Computed values

## Cu4MgNb2Te8 (I-42m)
r2SCAN meta-GGA results
total magnetic moment per atom: 0.0 Bohr magnetons per atom